DFT results

Q: What does r2SCAN+U give for rhombohedral Ca2Ni3F12 in R-3 (remark: the magnetic order is undecided)?
A: The largest atom-resolved magnetic moment is 1.75 Bohr magnetons, the magnetization is 0.21 T and the magnetic energy difference ΔE = E_other − E_FM (lowest-energy other order) is 0.0 meV per magnetic atom.

Q: What does r2SCAN+rVV10 give for tetragonal RbCr2OSe2 in P4/mmm?
A: The largest atom-resolved magnetic moment is 2.64 Bohr magnetons, the magnetization is 0.00 T, the modulus of the electron spin polarization P(E_F) is 0.0 % and the magnetic energy difference ΔE = E_other − E_FM (lowest-energy other order) is -98 meV per magnetic atom.

Task: estimate the r2SCAN+rVV10 result for hexagonal TiTaTe4 in P63/mmc.
Answer: largest atom-resolved magnetic moment 0.41 Bohr magnetons, magnetization 0.05 T, modulus of the electron spin polarization P(E_F) 14 % and magnetic energy difference ΔE = E_other − E_FM (lowest-energy other order) 1 meV per magnetic atom

Task: estimate the r²SCAN result for hexagonal GdMg6Pt3 in P63/m.
Answer: largest atom-resolved magnetic moment 7.12 Bohr magnetons, magnetization 0.00 T, modulus of the electron spin polarization P(E_F) 0.0 % and magnetic energy difference ΔE = E_other − E_FM (lowest-energy other order) -5 meV per magnetic atom